Computed values

1. RuCl2(CO)3(ads) → RuCl(CO)3(ads) + Cl(ads) on Ru(0001) at an O precoverage of 7.9 nm⁻², 1.02 nm² cell: RPBE//rev-vdW-DF2 (remark: the barrier may be too high, as the path starts above the reactants' lowest state) transition-state energy relative to the adsorbed reactant 0.54 eV, transition-state level on the energy profile, with the gas-phase reactant as zero 0.20 eV, transition-state energy relative to that on the clean surface, both referenced to the gas phase 2.88 eV
2. rs-AlN with 8.33 cation% Sr and 8.33 cation% Zr, stress-free, one quasi-random Al40Sr4Zr4N48 cell: DFT-LDA (remark: the same calculation in HSE06 missed its lab check) calculated bandgap (counting any defect levels) 2.00 eV
3. Mo(PF3)6* dissociation into Mo(PF3)5* and PF3* on Mo(110) with 8.0 preadsorbed CO per nm², 1.75 nm² cell: RPBE//rev-vdW-DF2 (remark: the reactant is unbound in this method, so this means little) transition-state energy relative to the adsorbed reactant 1.52 eV
4. rhombohedral LaAlO3 in R-3c, F on O's site next to a vacancy of Al, charge -2: r2SCAN meta-GGA (remark: such values missed their lab check, which had only other elements) ΔE_B(Al 2p) w.r.t. perfect bulk (initial-state approx., 1 atom, 3.9 Å from defect center) -0.46 eV, ΔE_B(Al 2p) w.r.t. perfect bulk (initial-state approx., 1 atom, 4.0 Å from defect center) -0.46 eV, ΔE_B(Al 2p) w.r.t. perfect bulk (initial-state approx., 1 atom, 4.8 Å from defect center) -0.46 eV